First-principles data

compound  space group  theory  calculated least direct gap [eV]  calculated band gap with spin-orbit coupling [eV]  calculated least direct gap with spin-orbit coupling [eV]
Ge4Te3Se  P2/c  HSE06  0.67  0.55  0.60